r2SCAN+rVV10 with HSE06 band edges predicts that cubic GaP(110) grown on B2 TlCl(110) has a hole barrier from GaP into TlCl of 1.48 eV and an electron barrier from TlCl into GaP of 1.42 eV.

r2SCAN meta-GGA predicts that Pd in Al at 650 K has a free energy of grain boundary segregation of -0.352 eV, a strongest segregation energy of -0.528 eV and a solute relaxation volume of -3.659 Å^3.

r2SCAN with HSE06 band edges predicts that the interface between Ti$_{3}$SiC$_{2}$ and AlGaN$_{2}$(10$\bar{1}$0) (remark: this method failed its lab check) has an n-type Schottky barrier height of 1.49 eV and a p-type Schottky barrier height of 2.69 eV.

r2SCAN+rVV10 predicts that Y(0001)/GaN(10$\bar{1}$0) (remark: this method failed its lab check) has a W$_{sep}$ of 3.04 J/m², a metal–substrate work of adhesion W$_{a}$ (not exceeding 2σ_metal) of 2.42 J/m² and a contact angle of 0 deg.

r2SCAN+rVV10 predicts that In(101) on W5Si3(101) (W5Si3 structure) has a W$_{sep}$ of 2.26 J/m², a metal–substrate work of adhesion W$_{a}$ (not exceeding 2σ_metal) of 1.03 J/m², a contact angle of 0 deg and an equilibrium interfacial distance d$_{0}$ of 1.98 angstrom.

HSE06 hybrid DFT gives Mg substituting for Al or Ga at the AlN/GaN(0001) interface (2.85×10¹⁴ per cm²) a dopant energy at the interface relative to that in bulk GaN of -0.06 eV, a dopant energy at the interface relative to that in bulk AlN of -0.23 eV and an impurity transfer energy from bulk GaN to bulk AlN of 0.17 eV.

r2SCAN with HSE06 band edges gives PdAs2 on AlGaN2(0001) (remark: this method failed its lab check) an n-type Schottky barrier height of 0.96 eV and a p-type Schottky barrier height of 3.23 eV.

r2SCAN meta-GGA gives amorphous Mg0.8Hf0.2O1.2 on Si (remark: a learned potential made the glass; this method failed its lab check) a dielectric film density of 4.739 g/cm³ and a relative permittivity of the insulating film at optical frequencies of 3.189.